Calculated properties

formula	system	method	remark	off-normal angle of the HfO₂ trajectory as it gets clear of the surface [°]	in-plane translational energy of HfO₂ on leaving the surface [eV]	kinetic part of the HfO₂ rovibrational energy at escape [eV]	slab kinetic energy at the moment of HfO₂ escape [eV]	Δr_max of the slab atoms as the ejected HfO₂ comes clear [Å]
pristine (1̄11) facet of m-HfO₂	recoil ejection of Hf from the surface, kick 25° from the outward normal at a random open azimuth to the Hf atom, which has 6 Hf-O bonds to the surface and lies 0.91 Å below the highest atom, 1.31 nm² cell at 0 K, one trajectory after a recoil of 28.91 eV	r2SCAN molecular dynamics	may be off, as the trajectory didn't conserve energy well	64	3.06	1.53	3.84	3.91